Computed values

SCAN predicts that AuAgS$_{4}$ (space group P2/c) (remark: doubtful: it includes the strain energy of another functional's geometry) has a formation energy of -0.11 eV per atom. HSE06 predicts that RuPt$_{2}$ (space group P$\bar{3}$m1) has a lowest optical phonon at the zone centre (negative if imaginary) of 78.04 cm⁻¹. rMS-RPBEl gives MoN2F4 (space group P-1) (-0.8% uniaxial strain along [100]) a magnetic moment of 0.29 μB per atom. PBEsol predicts that Sn3PbSi2 (space group Imm2) has a bulk modulus of 49 GPa. PBEsol gives YScRuAg (space group P4mm) a phonon-limited resistivity at 300 K of 14.7 μΩ cm. HSE12 gives Au$_{6}$BSn$_{2}$ (space group Fm$\bar{3}$m) a volume of 18.3 Å³ per atom. r2SCAN+rVV10+SOC predicts that Pb$_{3}$SiGe$_{4}$ (space group Amm2) has a formation energy of 0.28 eV per atom. LAK predicts that InGeSbTe$_{3}$ (space group P3m1) (remark: doubtful: it relaxed to a cell whose proportions differ from the given one's by over 8%) has a computed smallest direct gap of 0.591 eV. PBEsol gives Y$_{4}$Sc$_{2}$C$_{3}$ (space group C2/m) a formation energy of -0.37 eV per atom. LDA gives KSbS (space group P2$_{1}$/m) a volume of 32.5 Å³ per atom. r²SCAN predicts that Ba$_{2}$NiHg (space group R3m) (remark: without LO-TO splitting) has a highest zone-center phonon of 130 cm⁻¹. r²SCAN predicts that FrKF$_{2}$ (space group R$\bar{3}$m) (biaxially strained by -3.6% in the (0001) plane, cell otherwise fixed) has an energy relative to the unstrained cell of 13.74 meV/atom and a mean in-plane stress, positive in tension of -2.832 GPa. As measured, Mg2TiO4 (cubic, Fd-3m) has a refractive index of 1.959 (at 589 nm). PBEsol predicts that magnesium orthotitanate (space group C2/m) has a lowest optical phonon at the zone centre (negative if imaginary) of -178.4 cm⁻¹, a mean electronic relative permittivity of 4.197 and a long-wavelength refractive index (mean over directions) of 2.049. LDA predicts that W$_{2}$Mo$_{2}$Te$_{5}$Se$_{3}$ (space group Pm) (remark: doubtful: it includes the strain energy of another functional's geometry) has an energy of mixing from WMoSe4 and WMoTe4 in the P-6m2 structure of 17.02 meV/atom. PET-OMat-S (machine-learned potential) gives AgCu$_{2}$Al$_{4}$ (space group Cmmm) (remark: without LO-TO splitting) a highest zone-center phonon of 324 cm⁻¹. optB86b-vdW gives TaFeNiGa (space group I$\bar{4}$m2) a magnetic moment of 0.36 μB per atom. r²SCAN predicts that hcp titanium has a resistivity times mean free path, ρλ (in the basal plane) of 12.99 10⁻¹⁶ Ω m² and a resistivity times mean free path, ρλ (along c) of 10.47 10⁻¹⁶ Ω m². GFN1-xTB (tight binding) gives Ga$_{2}$Al$_{2}$As$_{3}$Sb (space group Cmm2) an elastic Debye temperature of 254.9 K. HSE06 gives tungsten aluminum boride MAB phase a computed band gap of 0.00 eV. r²SCAN gives Sc$_{2}$InGaN$_{4}$ (space group P3m1) (-0.8% [0001] uniaxial strain) a volume of 14.0 Å³ per atom. r²SCAN predicts that HfPtPdAu (space group I-4m2) (on the lattice of HfPtPdCu) has a computed band gap of 0.00 eV. r²SCAN predicts that Au$_{2}$Pd$_{2}$SnSb (space group R3m) has a density of 11.17 g/cm³, a mean distance to the nearest neighbour of 2.725 Å, a lattice constant a of 4.085 Å, a lattice constant c of 26.15 Å and a mean distance from the Pd site to its 10 nearest neighbours of 3.070 Å. HSE12s+SOC predicts that MgPb$_{2}$Sn$_{3}$Te$_{6}$ (space group C2/m) has a computed smallest direct gap of 0.510 eV. LDA gives SnZr3SeTe7 (space group Pm) a density of states within about 0.4 eV of the Fermi level of 0.348 states/eV per atom. PBEsol+D3 predicts that Rb$_{4}$K$_{2}$Au$_{4}$BrCl (space group Imm2) has an energy of mixing from Rb6Au4BrCl and K6Au4BrCl in the I4/mmm structure of 3.236 meV/atom. r²SCAN gives CaCo2BP (space group I4mm) a resistivity times mean free path, ρλ (along c) of 16.82 10⁻¹⁶ Ω m². MACE-MPA-0 (machine-learned potential) gives KCd$_{2}$InTe$_{4}$ (space group I$\bar{4}$2m) a shear modulus (Hill average) of 5.38 GPa, a Young's modulus (Hill average) of 14.94 GPa, an elastic constant C11 of 39.92 GPa, an elastic constant C12 of 23.10 GPa, an elastic constant C13 of 22.30 GPa and an elastic constant C33 of 19.72 GPa. optB86b-vdW predicts that TaIr (space group Cmmm) has a density of states within about 0.2 eV of the Fermi level of 0.761 states/eV per atom and a mean Fermi velocity of 4.684 10⁵ m/s. r²SCAN predicts that CaAl$_{2}$SiSn (space group P3m1) has a volume of 23.6 Å³ per atom. PBEsol gives TaIr2In (space group I4/mmm) a formation energy of -0.37 eV per atom. PBEsol gives SnPbGe$_{2}$Si$_{8}$ (space group P1) (biaxially strained by +2.4% in the (010) plane, cell otherwise fixed) (remark: without LO-TO splitting) a highest zone-center phonon of 463 cm⁻¹. HISS+SOC predicts that LaCu2InO4 (space group P-3m1) has an electron effective mass of 0.50 electron masses.